Computed values

formula	case	functional	defect formation energy [eV]
epsilon-tricopper antimonide	point defect V_Sb⁰, Sb-rich limit	r²SCAN	-0.4